Simulation summary

Q: What does r2SCAN give for the 193Ir Mössbauer spectrum of Zn2PtIr [P4/mmm]?
A: The quadrupole splitting ΔE_Q of Ir is -0.31 mm/s, the electric field gradient (EFG) V_zz at iridium nuclei is -1.98 ×10²¹ V/m² and the EFG asymmetry parameter η at the Ir site is 0.00.

Q: What does r²SCAN + SOC give for Eu2H3Br [P-3m1]?
A: The MCA constant is -2.61 MJ/m³ and the E_MAE is -0.82 meV per magnetic atom.

Q: What does r²SCAN with HSE06 band edges give for substitutional erbium (Er(Si)) in Si (at the allowed chemical potentials that minimize its formation energy)?
A: The formation energy at the VBM for charge state +1 is 3.86 eV.

Q: What does r²SCAN+rVV10 give for the 197Au Mössbauer spectrum of AuBiSrSe3 [P21/m]?
A: The quadrupole splitting ΔE_Q of Au is 3.43 mm/s, the electric field gradient (EFG) V_zz at gold nuclei is 31.7 ×10²¹ V/m² and the EFG asymmetry parameter η at the Au site is 0.34.

Task: estimate the r²SCAN + SOC result for LaSeF [P63/mmc].
Answer: intrinsic a-axis conductivity per unit relaxation time (σ_a/τ) at T = 900 K 1.7e-05 ×10¹⁸ per Ω m s and intrinsic c-axis conductivity per unit relaxation time (σ_c/τ) at T = 900 K 2.3e-05 ×10¹⁸ per Ω m s

Task: estimate the r²SCAN+U result for MnOF2 [P21/c].
Answer: electron effective mass along the a axis 1.7 mₑ and electron mass parallel to the b-axis 11 mₑ

Q: What does r²SCAN+rVV10 shifted to the HSE06 gap give for C16H12I2N4 [P21/c]?
A: The lowest photon energy with direct absorption coefficient α_dir ≥ 10 μm⁻¹ is 3.60 eV.

Task: estimate the r²SCAN + SOC result for hexagonal Laves phase Be2Fe.
Answer: MCA constant -0.23 MJ/m³ and E_MAE -0.038 meV per magnetic atom

Q: What does r²SCAN with HSE06 band edges give for a gadolinium atom occupying a bismuth lattice site (Gd(Bi)) in Ir2GaBiS6 [P21/m] (at the allowed chemical potentials that minimize its formation energy)?
A: The formation energy at the VBM for charge state 0 is 0.34 eV.

Q: What does r2SCAN give for ZnCo2Ge [P4/mmm]?
A: The asymptotic Curie temperature is -3.2 K.

Task: estimate the r2SCAN result for the 197Au Mössbauer spectrum of AlZn2AuLa [Imm2].
Answer: quadrupole splitting ΔE_Q of Au 0.79 mm/s, electric field gradient (EFG) V_zz at gold nuclei 7.27 ×10²¹ V/m² and EFG asymmetry parameter η at the Au site 0.35

Q: What does r2SCAN give for the 197Au Mössbauer spectrum of Au4PdMg2 [I4/mmm]?
A: The quadrupole splitting ΔE_Q of Au is 2.88 mm/s, the electric field gradient (EFG) V_zz at gold nuclei is 24.1 ×10²¹ V/m² and the EFG asymmetry parameter η at the Au site is 0.89.

Task: estimate the r²SCAN with HSE06 band edges result for O on N's site in Hf2ON2 [P1] (site 1a at 0.5 0.26 0.03, in the growth that favours it most) (remark: further charges may be stable).
Answer: midgap formation energy -0.37 eV

Q: What does r2SCAN give for the 197Au Mössbauer spectrum of AlAu2Sr2 [C2/c]?
A: The quadrupole splitting ΔE_Q of Au is 2.78 mm/s, the electric field gradient (EFG) V_zz at gold nuclei is 26.0 ×10²¹ V/m² and the EFG asymmetry parameter η at the Au site is 0.19.

Q: What does r²SCAN+rVV10 with HSE06 band edges give for a missing cadmium atom (v(Cd)) in ordered CdTe0.25Se0.75 [P-43m] (remark: further charges may be stable)?
A: The no-phonon line energy for electron trapping by the defect in charge state -1 is 0.68 eV, the lattice relaxation energy for electron capture by the -1 charge state is 0.47 eV, the average vibrational quantum for electron capture by a centre of charge -1 is 11 meV, the Huang–Rhys factor (lower bound) for electron capture in the -1 charge state is 41.3 and the classical barrier height E_b for radiationless electron capture at defect charge -1 is 0.02 eV.

Task: estimate the r2SCAN result for ordered YPd2Ge0.5Si1.5 [P-4m2].
Answer: Pugh ratio (K/G) 3.20

Q: What does r2SCAN give for the 197Au Mössbauer spectrum of Au2Y2Si3 [Cmcm]?
A: The quadrupole splitting ΔE_Q of Au is -1.10 mm/s, the electric field gradient (EFG) V_zz at gold nuclei is -10.3 ×10²¹ V/m² and the EFG asymmetry parameter η at the Au site is 0.11.

Task: estimate the r²SCAN with HSE06 band edges result for a cerium atom occupying an indium lattice site (Ce(In)) in CuAu-type In0.5Ga0.5P (remark: further charges may be stable).
Answer: charge-state transition level (0/+) referenced to the VBM 0.27 eV and charge-state transition level (0/+) under the CBM 1.48 eV

Q: What does r²SCAN+rVV10 give for the 193Ir Mössbauer spectrum of IrCl4F6 [P21/c]?
A: The quadrupole splitting ΔE_Q of Ir is -1.04 mm/s, the electric field gradient (EFG) V_zz at iridium nuclei is -6.56 ×10²¹ V/m² and the EFG asymmetry parameter η at the Ir site is 0.42.

Q: What does r²SCAN with HSE06 band edges give for a niobium atom occupying a tungsten lattice site (Nb(W)) in WYN3 [P21/m] (at the chemical potentials of the host's decomposition phases)?
A: The midgap formation energy is 1.24 eV.

Task: estimate the r2SCAN result for Ca2Au2Ge [C2/c].
Answer: electric field gradient (EFG) V_zz at gold nuclei 41.5 ×10²¹ V/m² and EFG asymmetry parameter η at the Au site 0.33

Task: estimate the HSE06 + SOC result for SnAu2SrSe4 [I222].
Answer: thermoelectric power of the undoped crystal at 600 K -53 μV K⁻¹

Task: estimate the r2SCAN result for PuScNSe2 [P4/nmm].
Answer: E_f -1.78 eV atom⁻¹

Task: estimate the r2SCAN result for Li2ZnGeS4 [Pc].
Answer: u_rms(Ge) along a at 298 K 0.092 angstrom, r.m.s. amplitude of vibration of germanium parallel to the b axis at 298 K 0.092 angstrom, Ge c-axis RMS displacement at 298 K 0.094 angstrom, u_rms(S) along a at 298 K 0.105 angstrom, r.m.s. amplitude of vibration of sulfur parallel to the b axis at 298 K 0.110 angstrom and S c-axis RMS displacement at 298 K 0.106 angstrom

Task: estimate the r2SCAN result for SrPt4Sn [F-43m].
Answer: electric field gradient (EFG) V_zz at platinum nuclei -28.4 ×10²¹ V/m² and EFG asymmetry parameter η at the Pt site 0.00

Q: What does r2SCAN give for Al2ZnCa8 [C2/m]?
A: The E_above_hull is 9 meV per atom, the energy of cohesion is 2.46 eV atom⁻¹, the electronic DOS g(E_F) is 0.27 per eV per atom and the unrenormalised electronic heat capacity coefficient is 6.9 mJ/(mol K²).

Task: estimate the r²SCAN + SOC result for n-type carriers in La5B4N9 [Pbcm].
Answer: maximum PF/τ at room temperature 10 ×10¹⁰ W/(m K² s), maximum PF/τ at 600 K 20 ×10¹⁰ W/(m K² s) and maximum PF/τ at 900 K 24 ×10¹⁰ W/(m K² s)

Task: estimate the r2SCAN result for calciotantite (Ta4CaO11).
Answer: hole Fröhlich coupling constant 4.07 and hole-polaron binding energy E_b 347 meV

Q: What does r²SCAN + SOC give for Pd8Cr2Mg [C2/m]?
A: The MCA constant is 0.0010 MJ/m³ and the E_MAE is 0.0005 meV per magnetic atom.

Experiment gives Cu2BaS2 (α, Pnma) a band gap of 2.3 eV.
Task: estimate the GW (G₀W₀@r²SCAN) result for Cu2BaS2 [I4/mmm].
Answer: calculated direct gap E_g^dir 1.59 eV, calculated band gap in the presence of spin-orbit coupling 1.59 eV and calculated minimum direct band gap with spin-orbit coupling 1.59 eV

Task: estimate the r²SCAN + SOC result for MoWCrO6 [P-31c].
Answer: MCA constant -0.59 MJ/m³ and E_MAE -0.19 meV per magnetic atom

Task: estimate the r2SCAN result for Ga3AuSr [Cmcm].
Answer: electric field gradient (EFG) V_zz at gold nuclei 12.1 ×10²¹ V/m² and EFG asymmetry parameter η at the Au site 0.15